Computed values

We ran HSE06 on the (11-20) surface of LaPd2Ga in R-3m (13.1 Å film) and found that its WF is 3.66 eV.
We ran PBEsol on Ag at the In position in Bi5InLa2 in #65 (1 out of 4) and found that its electronic DOS in a window of about ±0.4 eV centered on the Fermi energy is 0.601 states/eV per atom.
We ran HSE06 on Bi at the Al position in CaF2-type platinum dialuminide (1 out of 16) and found that its electronic DOS in a window of about ±0.4 eV centered on the Fermi energy is 0.337 states/eV per atom.
We ran LDA on the (10-10) face of Pb3S2Se4Sn3 in #164 (slab thickness = 3.6 Å) and found that its calculated minimum direct band gap is 0.807 eV.
We ran r2SCAN on Ta at the Ti position in Pt7Ti in #12 (1 out of 4) and found that its substitution energy E_sub is 0.61 eV.
We ran MACE-MPA-0 (machine-learned potential) on Zn substituting for Cd in chalcopyrite CdGeAs2 in I-42d (1 in 10) and found that its substitution energy E_sub is -0.17 eV.
When Pb at the Ag position (site 2 of 2) in Ag2MgSe4Sn in #82 (1 out of 8) is calculated with PET-OMAD-S (machine-learned potential), the substitution energy E_sub is 0.14 eV.
We ran r2SCAN on Cr substituting for Fe in H4FeO2Br2 in C2/m (1 in 5) (remark: doubtful: the run may have ended in a false, metastable or unconverged electronic or spin state) and found that its total magnetization of the cell is 19.98 μB.
When a neutral vacancy on the S sublattice in BaCu3S3 in #148 (28-atom simulation cell) is calculated with r2SCAN, the average outward relaxation of the first-neighbor shell around the defect is 0.625 Å and the greatest distance moved by any host atom is 0.779 Å.
When Li at the Cu position in Al6Cu2Ru in #164 (1 out of 8) is calculated with PET-OMAD-S (machine-learned potential), the substitution energy E_sub is 1.08 eV.
We ran r2SCAN+rVV10 on the (1 1 0) face of AgCu5Zn4 in #123 (slab thickness = 4.2 Å) (remark: doubtful: the cells may differ in a second way, such as a distortion that only some of them made, so their differences needn't come from the stated change) and found that its electronic DOS in a window of about ±0.2 eV centered on the Fermi energy is 0.397 states/eV per atom.
We ran r2SCAN+rVV10 on the (1 0 1) face of CoGe2Nb in #129 (slab thickness = 13.5 Å) and found that its WF is 4.86 eV.